When Ag3Ir in Pm-3m is calculated with PET-OMat-S (machine-learned potential), the ΔE_mix vs. Fm-3m Ir and Fm-3m Ag is 398.3 meV per atom.